MeCHO adsorbed on α-cristobalite SiO2(101) with 4.9 single silanols per nm² (coverage 0.61 per nm², reacted: C2H5O2 (with OH from the surface, on Si)) was studied in r2SCAN+rVV10 (remark: this method missed its lab check; other products may be lower), where its reaction energy for chemisorption from the gas, with reaction at the surface (negative = exothermic) equals -0.92 eV. Within r2SCAN+rVV10, NH2 adsorbed on Si(100)-(2×1), with one NH2 and one H on each dimer, and every NH2 on the same side of the row (coverage 0.85 per nm², reacted: its N on 2 Si, inserted into a surface bond, and in the surface 1 Si-Si bond opened) (remark: not checked against measurements; electrons probably enter the slab's conduction band, so it's sensitive to the cell and method; other products may be lower) is found to have a reaction energy for chemisorption from the gas, with reaction at the surface (negative = exothermic) of -2.37 eV.